crystal, space group, case, functional, substitution energy [eV]
HfPd9Zn2, "P4/mmm, no. 123", "In replacing Pd (site 2 of 4), on 1 of 36 sublattice sites", PBEsol, -1.35
CoPdGe2Si2, R3m, "In substituting for Si (4-fold site), 1 in 8", SevenNet-0 (machine-learned potential), 0.11